Calculated properties

At the PBEsol level, the (001) facet of LiCo$_{2}$Ni$_{6}$Ga$_{9}$As$_{2}$ in No. 10 (spin-paired calculation) shows a workfunction of 4.5 eV.

According to r2SCAN+rVV10, the (321) facet of thorium mercury telluride Th$_{2}$HgTe in No. 225 has an E$_{surf}$ of 1.0 J/m².

According to r²SCAN, LiCaPtIn in F-43m has a K$_{0}$ of 71 GPa.

At the r²SCAN level, SmPd2Pb(10-13) in P63/mmc, #194 shows a workfunction of 3.6 eV.

At the HSE06 level, BiCuCl2F2 in C2/c shows a calculated bandgap energy of 3.3 eV.

At the r²SCAN level, the barium lanthanum aluminum nitride BaLa$_{9}$Al$_{2}$N$_{8}$ in No. 99 shows a volume of 21 Å³/atom.

According to G₀W₀@r2SCAN, with spin-orbit coupling where it matters, at 300 K, CdI2-type HfS$_{2}$ (start: r²SCAN, carriers: electrons) has an electron DOS effective mass (G0W0) of 2.20 m0.

At the r²SCAN level, the (101) surface of TiSn3 in P42/mnm (remark: on (101), N next to Ti, H to Sn and Ti) shows a r²SCAN barrier height E$_{b}$ for dissociative chemisorption of gaseous NH$_{3}$ of 0.05 eV, a kinetic barrier to dissociation of surface-bound NH$_{3}$ with the r2SCAN meta-GGA of 1.24 eV and an E$_{TS}$ for NH$_{3}$ dissociation in r2SCAN of 0.05 eV.